Crystal & Case & Method & Remark & Adsorption energy for molecular (undissociated) adsorption, negative if favourable [eV] \\
\hline
a-HfO$_2$ (6.7 OH/nm²) & trimethylgallium adsorbed on a full inhibitor layer of aniline (bound by aniline + OH* → C6H6N* + H2O; 4.2 per nm²), less one molecule per cell,, 1.19 nm² surface unit cell & rev-vdW-DF2//r²SCAN+rVV10 & not checked against measurements; one patch of a glass that a learned potential made & -0.56 \\